Calculated properties

With DFT (r2SCAN), we obtain for Sn₂Al₃F₁₇ (space group Cm, no. 8) a mass that the first step gives off as F2 of 5.9 %.

With DFT (r2SCAN), we obtain for MnBeF₆ (space group Cc, no. 9) a mass that the first step gives off as F2 of 10.7 %.

With r2SCAN+U, we obtain for Cr₂AlMg₂F₁₅ (space group P1, no. 1) a mass that the first step gives off as F2 of 8.2 %.

Calculations on PbGeF₆ (space group R-3, no. 148) with DFT (r2SCAN) yield a mass that the first step gives off as F2 of 19.3 %.

Calculations on SnHfF₈ (space group Cmmm, no. 65) with DFT (r2SCAN) yield a mass that the first step gives off as F2 of 4.2 %.

With DFT (r2SCAN), we obtain for Ti₂MnF₉ (space group P-3m1, no. 164) a mass that the first step gives off as F2 of 5.9 %.

With DFT (r2SCAN), we obtain for Ag₃F₈ (space group P2₁/c, no. 14) a mass that the first step gives off as F2 of 2.2 %.